According to MS0, Ca$_2$La$_4$NOSn$_2$ (space group I4/mmm) has an average DOS within approximately ±0.2 eV of the Fermi level of 0.612 states/eV per atom. According to PET-OMat-S+D3(BJ) (machine-learned potential), ordered Cd$_{0.25}$Zn$_{0.75}$S (space group P$\bar{4}$m2) has a mean atomic volume of 20.8 A^3/atom. At the HSE06 hybrid DFT level, TiCuAl6 (space group Fm-3m) (remark: without LO-TO splitting) shows a highest optical phonon frequency at Γ of 389 cm-1. According to HSE06 hybrid DFT, La3CAs (space group Pm-3m) (remark: doubtful: it includes the strain energy of another functional's geometry) has a heat of formation of -0.56 eV atom⁻¹. At the PET-OMAD-S+D3(BJ) (machine-learned potential) level, ordered Sn$_{0.5}$Ge$_{0.5}$Se$_2$ (space group C2/m) (-0.75% biaxial strain in the (100) plane) (remark: doubtful: it relaxed to a cell whose proportions differ from the given one's by over 8%) shows a lowest optical-branch frequency at the BZ center (negative for an imaginary mode) of 61.12 cm-1. At the MACE-MPA-0 (machine-learned potential) level, HfRu$_4$V$_3$ (space group P4/mmm) shows a K$_0$ of 202 GPa. According to PBEsol+D3(BJ), AgAlS$_2$ (space group P3m1) (+1.12% shear strain between [0001] and [11-20]) has a strain energy E$_s$ of 0.089 meV/atom and a τ of 0.145 GPa. At the BLYP level, IO$_6$RhSr (space group P312) shows a harmonic average of the effective mass of holes over crystal directions of 1.590 m₀, a shear modulus (VRH average) of 39.18 GPa, an E$_{VRH}$ of 100.6 GPa, an elastic stiffness constant C$_{11}$ of 165.5 GPa and an elastic stiffness constant C$_{12}$ of 71.87 GPa.